First-principles data

Compound; Space group; System; measured; Method; Remark; Result
cubic TiCu2Zn; Fm-3m; -; -; r2SCAN; -; "volumetric mass density 7.64 g/cc; energy relative to competing phases -24 meV atom⁻¹; cohesive energy (E_coh) 3.68 eV/atom; electronic density of states at the Fermi level N(EF) 0.39 per eV per atom"
orthorhombic MnTi4SnO12; Cmmm; -; -; r²SCAN+U; -; "volumetric mass density 4.88 g/cc; energy relative to competing phases 34 meV atom⁻¹"
cubic ordered Mg0.75Zn0.25O; I-43m; -; -; HSE06; -; magnetization M 0.00 μB/atom
Fe3C-type Pd3Si; -; -; formation enthalpy = -252.3 kJ/mol, or -0.65373 eV/atom; PBEsol; -; formation enthalpy -0.65 eV/atom
triclinic GaNb7O12; P-1; -; -; r2SCAN; -; formation enthalpy -2.52 eV/atom
trigonal TiTa6V12WS38; P3; (0001) facet; -; the study of adsorption in HSE06+D4 (starting from r²SCAN's structures); -; "carbon adsorption energy E_ads at the HSE06-D4 level 3.56 eV; E_ads of CH3 (HSE06+D4) -0.53 eV; HSE06-D4 adsorption energy of C relative to that of CH3 4.09 eV"
Zr2NiP2; P63/mmc; (10-12) surface, no spin; -; r2SCAN; -; E_vac − EF 3.57 eV
orthorhombic Li2NdCuOTeS; Pmmn; -; -; HSE06; 4f levels left out; computed minimum direct band gap 2.74 eV
orthorhombic CsY6Si8; Immm; -; -; r2SCAN; -; bulk modulus 57 GPa
tetragonal Na2CaAl2SiO4(PO4)2; I41/acd; -; -; r2SCAN; -; bulk modulus 149 GPa
tetragonal Pb2MnO4; P42/mbc; -; -; HSE06; -; computed Eg 1.57 eV
cubic calcium gallate; Fd-3m; -; -; r2SCAN; -; bulk modulus 165 GPa
triclinic SrCa(SO4)2; P-1; -; -; r²SCAN+U, scaled to measurement; -; photoluminescence (PL) emission energy of divalent manganese from r2SCAN with a Hubbard U correction 2.51 eV
tetragonal TaNiPd2; I4/mmm; -; -; LDA; -; magnetization M 0.00 μB/atom
orthorhombic ScSbS3; Pnma; -; -; HSE06+D3; -; magnetization M 0.00 μB/atom
tetragonal Pb2TiO4; P42/mbc; -; -; vdW-DF3-opt2; -; "volumetric mass density 7.67 g/cc; energy relative to competing phases 39 meV atom⁻¹"
HfMo2O8; P-3m1; -; -; r²SCAN+rVV10; -; "volumetric mass density 4.91 g/cc; energy relative to competing phases 27 meV atom⁻¹; cohesive energy (E_coh) 6.32 eV/atom"
tetragonal SrSnAs; P4/nmm; -; -; PBEsol; -; volume per atom 29.2 A^3/atom
orthorhombic TiNb3Re2B4; Cmcm; (011) facet; -; r2SCAN; -; surface energy 3.50 J m⁻²
monoclinic Ti2SnSeS4; P21/c; -; -; r²SCAN+rVV10; -; "G 22 GPa; modulus of elasticity in tension 54 GPa"
tetragonal MgZr3N4; I4/mmm; -; -; r2SCAN; 95% if the elements aren't told apart; surface area fraction of the dominant form on the equilibrium crystal shape 62 %
hexagonal BaPdS; P63/mmc; -; -; r2SCAN; -; "volumetric mass density 6.47 g/cc; cohesive energy (E_coh) 4.45 eV/atom"
monoclinic TlGa2(BO3)3; Cc; -; -; DD-r²SCANH with spin-orbit coupling; -; DD-r2SCANH minimum direct gap minus fundamental gap 0.00 eV
monoclinic W2Mo7Se4S62; C2; -; -; HSE06+D3; -; volume per atom 24.0 A^3/atom